{"formula": "ordered Zr0.6Ti0.4S2", "sg": "C2/m", "xc": "HISS", "remark": "doubtful", "conduction-band effective mass [m_e]": 0.84}
{"formula": "BaSrPbV2O8", "sg": "R3m", "xc": "GAM", "conduction-band effective mass [m_e]": 1.22}
{"formula": "Ga2Se3 (digallium triselenide)", "sg": "C2/m", "case": "isolated sheet, 1 layer", "xc": "HISS", "conduction-band effective mass [m_e]": 0.20}
{"formula": "B4As3P", "sg": "P63mc", "xc": "r2SCAN meta-GGA", "conduction-band effective mass [m_e]": 0.31}